## trigonal Sn₃GeS₈ (#164)
r2SCAN+rVV10 results
theoretical band gap: 1.37 eV

## rhombohedral W₇Nb₂C₈O₂ (#160)
r2SCAN meta-GGA results
volume: 10.8 Å³ per atom

## tetragonal Al₂GaTa (#119), (110) slab
r2SCAN meta-GGA results
surface energy: 1.79 J/m²

## cubic lanthanum(III) sulfide (La₂S₃) (#206)
HSE06 hybrid DFT results
theoretical least direct gap: 3.38 eV
lab value: La2S3 (γ, Th3P4-defect structure, I-43d): optical gap = 2.8 eV